compound & symmetry & theory & result \\
\hline
CoPdF$_{6}$ & R-3, rhombohedral & r2SCAN+U & single-axis rms displacement u$_{rms}$ (Co, 0 K) 0.041 Å; single-axis rms displacement u$_{rms}$ (Pd, 0 K) 0.033 Å; single-axis rms displacement u$_{rms}$ (F, 0 K) 0.062 Å \\
β-KSiH$_{3}$ & - & r²SCAN & single-axis rms displacement u$_{rms}$ (K, 0 K) 0.070 Å; single-axis rms displacement u$_{rms}$ (Si, 0 K) 0.071 Å; single-axis rms displacement u$_{rms}$ (H, 0 K) 0.159 Å \\
ThSiO$_{4}$ & I4$_{1}$/amd, tetragonal & r²SCAN & single-axis rms displacement u$_{rms}$ (Th, 0 K) 0.026 Å; single-axis rms displacement u$_{rms}$ (Si, 0 K) 0.039 Å; single-axis rms displacement u$_{rms}$ (O, 0 K) 0.057 Å \\
Y2O3 & R-3c & r²SCAN & single-axis rms displacement u$_{rms}$ (Y, 0 K) 0.035 Å; single-axis rms displacement u$_{rms}$ (O, 0 K) 0.056 Å \\
Ir$_{4}$Si$_{5}$ & P2$_{1}$/m, monoclinic & r²SCAN & single-axis rms displacement u$_{rms}$ (Ir, 0 K) 0.028 Å; single-axis rms displacement u$_{rms}$ (Si, 0 K) 0.044 Å \\
Cs$_{2}$P$_{2}$S$_{6}$ & Immm, orthorhombic & r2SCAN+rVV10 & single-axis rms displacement u$_{rms}$ (Cs, 0 K) 0.050 Å; single-axis rms displacement u$_{rms}$ (P, 0 K) 0.054 Å; single-axis rms displacement u$_{rms}$ (S, 0 K) 0.064 Å \\
CsCeS2 & R-3m & r2SCAN+rVV10 & single-axis rms displacement u$_{rms}$ (Cs, 0 K) 0.047 Å; single-axis rms displacement u$_{rms}$ (Ce, 0 K) 0.036 Å; single-axis rms displacement u$_{rms}$ (S, 0 K) 0.055 Å \\
scheelite-type PrAsO$_{4}$ & - & r²SCAN & single-axis rms displacement u$_{rms}$ (Pr, 0 K) 0.032 Å; single-axis rms displacement u$_{rms}$ (As, 0 K) 0.033 Å; single-axis rms displacement u$_{rms}$ (O, 0 K) 0.057 Å \\
BaInGaF6 & P3m1 & r²SCAN & single-axis rms displacement u$_{rms}$ (Ba, 0 K) 0.042 Å; single-axis rms displacement u$_{rms}$ (In, 0 K) 0.050 Å; single-axis rms displacement u$_{rms}$ (Ga, 0 K) 0.041 Å; single-axis rms displacement u$_{rms}$ (F, 0 K) 0.071 Å \\
half-Heusler YPdBi & - & r²SCAN & single-axis rms displacement u$_{rms}$ (Y, 0 K) 0.039 Å; single-axis rms displacement u$_{rms}$ (Pd, 0 K) 0.040 Å; single-axis rms displacement u$_{rms}$ (Bi, 0 K) 0.031 Å \\
ZrGa & I4$_{1}$/amd, tetragonal & r²SCAN & single-axis rms displacement u$_{rms}$ (Zr, 0 K) 0.036 Å; single-axis rms displacement u$_{rms}$ (Ga, 0 K) 0.039 Å \\
CdGa$_{4}$P$_{4}$S & R3m, rhombohedral & r²SCAN & single-axis rms displacement u$_{rms}$ (Cd, 0 K) 0.045 Å; single-axis rms displacement u$_{rms}$ (Ga, 0 K) 0.042 Å; single-axis rms displacement u$_{rms}$ (P, 0 K) 0.047 Å; single-axis rms displacement u$_{rms}$ (S, 0 K) 0.051 Å \\
Sr$_{4}$As$_{2}$Te & Fd-3m, cubic & r2SCAN+rVV10 & single-axis rms displacement u$_{rms}$ (Sr, 0 K) 0.048 Å; single-axis rms displacement u$_{rms}$ (As, 0 K) 0.048 Å; single-axis rms displacement u$_{rms}$ (Te, 0 K) 0.047 Å \\
MgZnO2 & Pna21 & r²SCAN & single-axis rms displacement u$_{rms}$ (Mg, 0 K) 0.050 Å; single-axis rms displacement u$_{rms}$ (Zn, 0 K) 0.042 Å; single-axis rms displacement u$_{rms}$ (O, 0 K) 0.054 Å \\
Rb2AgCl3 & Pnma & r2SCAN+rVV10 & single-axis rms displacement u$_{rms}$ (Rb, 0 K) 0.055 Å; single-axis rms displacement u$_{rms}$ (Ag, 0 K) 0.056 Å; single-axis rms displacement u$_{rms}$ (Cl, 0 K) 0.066 Å \\
RuIr$_{3}$O$_{8}$ & Immm, orthorhombic & r²SCAN & single-axis rms displacement u$_{rms}$ (Ru, 0 K) 0.027 Å; single-axis rms displacement u$_{rms}$ (Ir, 0 K) 0.023 Å; single-axis rms displacement u$_{rms}$ (O, 0 K) 0.048 Å \\
Sr$_{3}$CrN$_{3}$ & P6$_{3}$/m, hexagonal & r²SCAN & single-axis rms displacement u$_{rms}$ (Sr, 0 K) 0.042 Å; single-axis rms displacement u$_{rms}$ (Cr, 0 K) 0.040 Å; single-axis rms displacement u$_{rms}$ (N, 0 K) 0.062 Å \\
Cs$_{2}$HPO$_{4}$·2H$_{2}$O & P2$_{1}$/c, monoclinic & r²SCAN & single-axis rms displacement u$_{rms}$ (Cs, 0 K) 0.050 Å; single-axis rms displacement u$_{rms}$ (H, 0 K) 0.134 Å; single-axis rms displacement u$_{rms}$ (P, 0 K) 0.050 Å; single-axis rms displacement u$_{rms}$ (O, 0 K) 0.076 Å \\
hexagonal HfRuP & - & r²SCAN & single-axis rms displacement u$_{rms}$ (Hf, 0 K) 0.030 Å; single-axis rms displacement u$_{rms}$ (Ru, 0 K) 0.036 Å; single-axis rms displacement u$_{rms}$ (P, 0 K) 0.044 Å \\
Ti$_{3}$Ni$_{20}$B$_{6}$ & Fm-3m, cubic & r²SCAN & single-axis rms displacement u$_{rms}$ (Ti, 0 K) 0.042 Å; single-axis rms displacement u$_{rms}$ (Ni, 0 K) 0.038 Å; single-axis rms displacement u$_{rms}$ (B, 0 K) 0.058 Å \\
C6H8MnO4S2 & P21212 & r2SCAN+rVV10 & single-axis rms displacement u$_{rms}$ (Mn, 0 K) 0.049 Å; single-axis rms displacement u$_{rms}$ (H, 0 K) 0.138 Å; single-axis rms displacement u$_{rms}$ (C, 0 K) 0.065 Å; single-axis rms displacement u$_{rms}$ (O, 0 K) 0.071 Å; single-axis rms displacement u$_{rms}$ (S, 0 K) 0.058 Å \\
Cs$_{2}$PdAs$_{2}$ & Cmcm, orthorhombic & r2SCAN+rVV10 & single-axis rms displacement u$_{rms}$ (Cs, 0 K) 0.051 Å; single-axis rms displacement u$_{rms}$ (Pd, 0 K) 0.045 Å; single-axis rms displacement u$_{rms}$ (As, 0 K) 0.049 Å \\
Na$_{4}$Cd$_{2}$Si$_{3}$O$_{10}$ & C2/c, monoclinic & r²SCAN & single-axis rms displacement u$_{rms}$ (Na, 0 K) 0.066 Å; single-axis rms displacement u$_{rms}$ (Cd, 0 K) 0.039 Å; single-axis rms displacement u$_{rms}$ (Si, 0 K) 0.043 Å; single-axis rms displacement u$_{rms}$ (O, 0 K) 0.060 Å \\
Ba$_{2}$NiO$_{4}$ & I4/mmm, tetragonal & r2SCAN+U & single-axis rms displacement u$_{rms}$ (Ba, 0 K) 0.035 Å; single-axis rms displacement u$_{rms}$ (Ni, 0 K) 0.038 Å; single-axis rms displacement u$_{rms}$ (O, 0 K) 0.061 Å \\